DFT results

formula & space group & system & theory & result \\
\hline
Mg2CdHgTe4 & I-4 & Sb_{Te}, substituted fraction x = 1/16 & HISS & computed maximum gap around the Fermi energy 1.330 eV \\
MnNiSTe & R3m & - & DFT (r2SCAN) & computed band gap 0.00 eV \\
CoTcCl6 & P-31m & neutral H interstitial, 24-atom cell & rVV10 & largest local magnetic moment (spin contribution) 2.267 Bohr magnetons \\
BaSe2S & P-421m & (1 0 0)-oriented surface, 3.5 Å thick & DFT-PBEsol & surface formation energy 0.49 J m⁻² \\